DFT results

PET-OMAD-S (machine-learned potential) gives AlIn2GaN4 (space group I-4) a shear modulus (Hill average) of 68.51 GPa, a Young's modulus (Hill average) of 179.7 GPa, an elastic constant C11 of 213.5 GPa, an elastic constant C12 of 136.0 GPa, an elastic constant C13 of 131.2 GPa and an elastic constant C33 of 204.1 GPa. r²SCAN gives GaAlBaO4 (space group P1) a shear modulus (Hill average) of 38.67 GPa, a Young's modulus (Hill average) of 100.4 GPa, a highest zone-centre vibration of the computed cell of 885.4 cm⁻¹, a Poisson's ratio (Hill average) of 0.298, a longitudinal speed of sound in a polycrystal of 5.412 km/s and a transverse speed of sound in a polycrystal of 2.903 km/s. MACE-MPA-0 (machine-learned potential) predicts that AlPO4 (space group I-4) has a shear modulus (Hill average) of 23.58 GPa, a Young's modulus (Hill average) of 52.63 GPa, an elastic constant C11 of 74.71 GPa, an elastic constant C12 of -27.56 GPa, an elastic constant C13 of 14.13 GPa and an elastic constant C33 of 62.33 GPa. In the lab, AlPO4 (berlinite, P3121) shows a shear modulus of 33 GPa (298 K, isotropic average, constant electric field). PBEsol gives Pd2LaCaAs2 (space group P-3m1) a shear modulus (Hill average) of 35.78 GPa, a Young's modulus (Hill average) of 94.30 GPa, an elastic constant C11 of 177.7 GPa, an elastic constant C12 of 109.0 GPa, an elastic constant C13 of 43.13 GPa and an elastic constant C33 of 98.21 GPa.